First-principles data

Compound, Space group, System, Method, Remark, Result
BiSF, Pnma, holes, r2SCAN + SOC, -, "S (300 K, doping 1e+18 cm⁻³) 679 μV/K; S (300 K, doping 1e+19 cm⁻³) 482 μV/K; S (300 K, doping 1e+20 cm⁻³) 289 μV/K; S (300 K, doping 1e+21 cm⁻³) 122 μV/K"
trigonal Cr2S3, -, 300 K, r2SCAN, -, size of cubic forces relative to harmonic forces in per cent for classical thermal motion 16; percent 4-phonon contribution to τ⁻¹ of heat-carrying phonons 4
ZnFeF4, Cmmm, -, r2SCAN+U and HSE06, -, ε(0) 7.3
calcium-ferrite-type CaGa2O4, Pnma, 300 K, r2SCAN, -, phononic part of the thermal conductivity for heat flow along the crystallographic a axis 6.7 W/mK; lattice thermal conductivity along the b axis 11 W/mK; κ_ph ∥ c 6.2 W/mK
MoOCl3, P21/c, -, r2SCAN+U+rVV10, -, vibrational Helmholtz free energy at 50 K 45 meV atom⁻¹; vibrational Helmholtz free energy at 100 K 40 meV atom⁻¹; vibrational Helmholtz free energy at 200 K 22 meV atom⁻¹; vibrational Helmholtz free energy at 298 K -6 meV atom⁻¹; vibrational Helmholtz free energy at 600 K -132 meV atom⁻¹; vibrational Helmholtz free energy at 1000 K -357 meV atom⁻¹
CTAS (Ca3Al3TaSi2O14), -, electrons, r2SCAN + SOC, "The electrons are so heavy that they may hop rather than move in bands, which the calculation assumes", "S (600 K, doping 1e+18 cm⁻³) -794 μV/K; S (600 K, doping 1e+19 cm⁻³) -596 μV/K; S (600 K, doping 1e+20 cm⁻³) -397 μV/K; S (600 K, doping 1e+21 cm⁻³) -192 μV/K"
NdVO3, P-1, -, r2SCAN+U, -, "root-mean-square displacement of oxygen atoms along a at 298 K 0.075 Å; r.m.s. amplitude of vibration of oxygen parallel to the b axis at 298 K 0.077 Å; root mean square atomic displacement (O, ∥ c, 298 K) 0.077 Å"
CsCd(NO2)3, R3, -, r2SCAN, -, average on-site IFC (Cs) 39 N/m; average on-site IFC (Cd) 95 N/m; average on-site IFC (N) 649 N/m; average on-site IFC (O) 360 N/m